With DFT-r2SCAN, we obtain for Y2SiO4(CN2) (#2) an ε∞ of 3.72.